First-principles data

r2SCAN+rVV10 run on 5-layer stack of BN in Ab Bc Ab Bc Ca stacking, sites lettered from the bottom, anions in capitals (remark: not checked against measurements) finished: valence band maximum relative to the vacuum above (at K) = -5.853 eV, share of the valence band maximum on layer 1 from the bottom = 98 %, share of the valence band maximum on layer 2 from the bottom = 0.00 %, share of the valence band maximum on layer 3 from the bottom = 2 %, share of the valence band maximum on layer 4 from the bottom = 0.00 %, share of the valence band maximum on layer 5 from the bottom = 0.00 %
rev-vdW-DF2 run on multilayer WS₂ (layers: 5, stacking: AbA BcB AbA CaC AbA), sites lettered from the bottom, anions in capitals (remark: not checked against measurements) finished: valence band maximum relative to the vacuum above = -5.346 eV, conduction band minimum relative to the vacuum above = -4.279 eV
HSE06 on r2SCAN+rVV10 geometries run on multilayer MoS₂ (layers: 5, stacking: AbA BaB AcA CbC BcB), sites lettered from the bottom, anions in capitals (remark: not checked against measurements) finished: valence band maximum relative to the vacuum above (at Γ) = -5.798 eV, share of the valence band maximum on layer 1 from the bottom = 2 %, share of the valence band maximum on layer 2 from the bottom = 13 %, share of the valence band maximum on layer 3 from the bottom = 36 %, share of the valence band maximum on layer 4 from the bottom = 39 %, share of the valence band maximum on layer 5 from the bottom = 10 %
HSE06 on r2SCAN+rVV10 geometries run on 4-layer-thick WSe₂ film with an AbA–CaC–AcA–CaC stacking pattern, sites lettered from the bottom, anions in capitals (remark: not checked against measurements) finished: valence band maximum relative to the vacuum above (at Γ) = -5.255 eV, share of the valence band maximum on layer 1 from the bottom = 13 %, share of the valence band maximum on layer 2 from the bottom = 41 %, share of the valence band maximum on layer 3 from the bottom = 37 %, share of the valence band maximum on layer 4 from the bottom = 9 %, conduction band minimum relative to the vacuum above (at 0.53 of the way from Γ to K) = -3.601 eV
rev-vdW-DF2 run on AbA-BcB-CaC-stacked MoS₂/WS₂/MoS₂ heterotrilayer (bottom layer first), sites lettered from the bottom, anions in capitals, strained to a common lattice (remark: not checked against measurements) finished: valence band maximum relative to the vacuum above = -5.563 eV, conduction band minimum relative to the vacuum above = -4.543 eV
LDA run on stack of α-In2Se3 (fourfold side down), α-In2Se3 (fourfold side down) and α-In2Se3 (fourfold side up) (bottom to top) in AbBcA BcCaB CbAaC stacking, sites lettered from the bottom, anions in capitals (remark: not checked against measurements; rough, as the gap is nearly or fully closed) finished: valence band maximum relative to the vacuum above = -5.068 eV, conduction band minimum relative to the vacuum above = -5.170 eV
optB86b-vdW run on AbA BcB AbA BcB AbA polytype of 5-layer MoSe₂, sites lettered from the bottom, anions in capitals (remark: not checked against measurements) finished: valence band maximum relative to the vacuum above = -5.160 eV, conduction band minimum relative to the vacuum above = -4.223 eV
rev-vdW-DF2 run on stack of MoSe2, MoSe2 and WSe2 (bottom to top) in AbA BcB CbC stacking, sites lettered from the bottom, anions in capitals, strained to a common lattice (remark: not checked against measurements) finished: valence band maximum relative to the vacuum above = -5.221 eV, conduction band minimum relative to the vacuum above = -4.198 eV